Simulation summary

r2SCAN molecular dynamics predicts that the recoil ejection of F from the surface of fluorinated rutile SnO2(110), with 4.7 terminal F and 4.7 bridging F per nm² (outermost F coordinated to 1 Sn of the surface, one run after a 4.687 eV kick straight out along the normal, lateral cell area 1.29 nm², 0 K) has a normal component of the F kinetic energy after 8.31 fs of 3.17 eV, a normal component of the F kinetic energy after 19.38 fs of 1.50 eV, a normal component of the F kinetic energy after 35.59 fs of 0.67 eV and a normal component of the F kinetic energy after 56.59 fs of 0.39 eV.